tetragonal Zr2AgAl2 (#127) was studied in PET-OMat-S (machine-learned potential) (remark: without LO-TO splitting), where its top zone-centre optical mode equals 377 1/cm.
Within PET-OMat-S (machine-learned potential), TaNbWRu3 (Pm) (remark: without LO-TO splitting) is found to have a top zone-centre optical mode of 236 1/cm.
Within DFT-r2SCAN, monoclinic Cs5H4F (#12) (remark: without LO-TO splitting) is found to have a top zone-centre optical mode of 667 1/cm.
tetragonal LaCo2Ga2B (#123) (+2.25% shear deformation between [100] and [001]) was studied in DFT-r2SCAN (remark: without LO-TO splitting), where its top zone-centre optical mode equals 526 1/cm.
Within DFT-PBEsol, trigonal BaHfP2O8 (#164) (remark: without LO-TO splitting) is found to have a top zone-centre optical mode of 1187 1/cm.
Within DFT-PBEsol, orthorhombic Pt4ZnCuAl2 (#65) (remark: without LO-TO splitting) is found to have a top zone-centre optical mode of 313 1/cm.
Within HISS, tetragonal ScZnGa5 (#123) (remark: without LO-TO splitting) is found to have a top zone-centre optical mode of 242 1/cm.
trigonal PbCdS2 (#156) (constrained to the PbCdSe2 lattice) was studied in r2SCAN+rVV10 (remark: without LO-TO splitting), where its top zone-centre optical mode equals 289 1/cm.
tetragonal Pt3Ni2Cu (#123) was studied in PET-OMat-S (machine-learned potential) (remark: without LO-TO splitting), where its top zone-centre optical mode equals 235 1/cm.
tetragonal K2SrMgBi2 (#115) was studied in MACE-MPA-0 (machine-learned potential) (remark: without LO-TO splitting), where its top zone-centre optical mode equals 168 1/cm.
Within DFT-HSE06, ZrTiGe2O8 (Immm) (at 5 GPa) (remark: without LO-TO splitting) is found to have a top zone-centre optical mode of 869 1/cm.
monoclinic InHgBi2P2 (#6) was studied in DFT-PBEsol (remark: without LO-TO splitting), where its top zone-centre optical mode equals 231 1/cm.
tetragonal BaLaS2F (#129) was studied in DFT-r2SCAN (remark: without LO-TO splitting), where its top zone-centre optical mode equals 370 1/cm.
Within DFT-r2SCAN, CsBrF2 (R-3m) (remark: without LO-TO splitting) is found to have a top zone-centre optical mode of 451 1/cm.
half-Heusler ZrRuTe was studied in DFT-PBEsol (remark: without LO-TO splitting), where its top zone-centre optical mode equals 215 1/cm.
Within DFT-PBEsol, cubic WMo2Cr (#216) (under biaxial strain of -2.25% in the (001) plane, other dimensions fixed) (remark: without LO-TO splitting) is found to have a top zone-centre optical mode of 285 1/cm.
Within PET-OMAD-S (machine-learned potential), trigonal Sn4Si3C (#156) (remark: without LO-TO splitting) is found to have a top zone-centre optical mode of 531 1/cm.
Within DFT-PBEsol, tetragonal SrSeO4 (#88) (-1.5% equibiaxial strain in (001)) (remark: without LO-TO splitting) is found to have a top zone-centre optical mode of 857 1/cm.
monoclinic Na3AlGa2O6 (#12) was studied in DFT-PBEsol (remark: without LO-TO splitting), where its top zone-centre optical mode equals 571 1/cm.
Within rVV10, C15 ZrCr2 (#227) (remark: without LO-TO splitting) is found to have a top zone-centre optical mode of 338 1/cm.
Within SevenNet-l3i5 (machine-learned potential), hexagonal Lu2CN2O2 (#194) (remark: without LO-TO splitting) is found to have a top zone-centre optical mode of 2359 1/cm.
orthorhombic Co5As (#65) was studied in DFT-PBEsol (remark: without LO-TO splitting), where its top zone-centre optical mode equals 293 1/cm.
Within HSE12, rhombohedral Ta2Co3Cu (#166) (+6.75% shear deformation between [0001] and [1-100]) (remark: without LO-TO splitting) is found to have a top zone-centre optical mode of 443 1/cm.
Within DFT-PBEsol, hexagonal NbB2 (remark: without LO-TO splitting) is found to have a top zone-centre optical mode of 809 1/cm.
Within DFT-PBEsol, CsRbH2Cl4 (I422) (remark: without LO-TO splitting) is found to have a top zone-centre optical mode of 1017 1/cm.
Sb2SnSe5 (P1) was studied in rVV10 (remark: without LO-TO splitting), where its top zone-centre optical mode equals 224 1/cm.
Within DFT-PBEsol, tetragonal HfTiNbIn (#99) (remark: without LO-TO splitting) is found to have a top zone-centre optical mode of 245 1/cm.
trigonal SrSn2Se3 (#164) was studied in DFT-r2SCAN (remark: without LO-TO splitting), where its top zone-centre optical mode equals 166 1/cm.
Within PET-OMAD-S (machine-learned potential), TiNb2WN4 (Pmm2) (remark: without LO-TO splitting) is found to have a top zone-centre optical mode of 672 1/cm.
Within DFT-PBEsol, TaPd (P4/nmm) (+1.5% biaxial strain in the (001) plane) (remark: without LO-TO splitting) is found to have a top zone-centre optical mode of 189 1/cm.
rhombohedral CuPbF6 (#148) was studied in DFT-PBEsol (remark: without LO-TO splitting), where its top zone-centre optical mode equals 463 1/cm.
Within DFT-r2SCAN, AlInWO6 (P312) (-1% biaxial strain in the (10-10) plane) (remark: without LO-TO splitting) is found to have a top zone-centre optical mode of 863 1/cm.